Computed values

formula, system, functional, remark, result
hydrogen-passivated silicon (111) surface, "reaction Ga(CH3)3(g) + H* → Ga(CH3)2* + CH4(g) (exchange with a surface group; the two bonds swap partners) at a surface Si atom, 1.15 nm² slab cell", HSE06-D3(BJ)//r2SCAN+rVV10, not checked against measurements, "activation barrier (from the adsorbed state) 1.17 eV; transition-state energy (relative to the separated reactants) 0.67 eV; reverse barrier (from the adsorbed products) 1.89 eV; overall barrier (largest rise from any state to a later one, desorption included) 1.17 eV"
amorphous SiO2 with a surface OH concentration of 4.1 × 10¹⁴ cm⁻², "etch step (*O)Si(OH)3 + H2O(g) + NH3(g) → *OH + NH3(g) + Si(OH)4(g) (H2O breaking the last Si-O back bond, with NH3 as the proton's relay; once the site has reacted with 2 H2O), reaction site: Si, initial bonds to O: 1.60, 1.61, 1.63 and 1.64 Å, bond broken: 1.63 Å, cell area: 1.45 nm²", HSE06-D3(BJ)//r2SCAN+rVV10 with a CCSD(T) cluster correction, "r2SCAN+rVV10 missed its lab check on barriers; a higher saddle may lie on the way; one patch of a glass that a learned potential made; one site of one small amorphous model; the reference surface relaxed to a lower form; the surface is metastable, as it has a lower form", "activation barrier (from the adsorbed state) 1.34 eV; transition-state energy (relative to the separated reactants) 0.01 eV; reverse barrier (from an intermediate) 1.05 eV; overall barrier (largest rise from any state to a later one, desorption included) 2.29 eV"